Calculated properties

Bi1 Mn1 Na1 (space group #129), -1.5% biaxial strain in the (110) plane; PBE (remark: doubtful: the result may have an error that comes from the set-up or the analysis); m<sub>e</sub>*: 1.25 mₑ
indium fluoride (InF<sub>3</sub>) (space group #221), -3% biaxial strain in the (110) plane; PBE; m<sub>e</sub>*: 0.41 mₑ